DFT results

Crystal & Space group & System & Theory & Result \\
\hline
rhombohedral In$_{2}$GaAlO$_{6}$ & R3 & - & DFT (PBE) & a 5.257 Å; c-axis lattice parameter 13.78 Å \\
ilmenite-type ZnSnO3 & R-3 & (0001) surface, 14.0 Å film & DFT (PBEsol) & ionisation energy 6.96 eV \\
hexagonal ZrWC$_{2}$(11$\bar{2}$0) & P$\bar{6}$m2 & 4.6-Å-thick slab & DFT (PBEsol) & work function φ 3.67 eV \\
hexagonal ZrSeTe & P$\bar{6}$m2 & neutral Se vacancy (VSe), 24-atom supercell & PBE+D3(BJ) & average outward displacement of the defect's nearest neighbors 0.296 Å; maximum atomic displacement in the host lattice 0.989 Å \\